1. tetragonal Ti3NbV2Bi2 intermetallic (space group I4mm): GGA-PBEsol density of states within about 0.4 eV of the Fermi level 0.877 states/eV per atom, shear modulus (Hill average) 47.21 GPa, Young's modulus (Hill average) 126.7 GPa, highest zone-centre vibration of the computed cell 255.6 cm⁻¹, energy of mixing from Ti2VBi and Nb2VBi in the P4/mmm structure -5.274 meV/atom, Poisson's ratio (Hill average) 0.341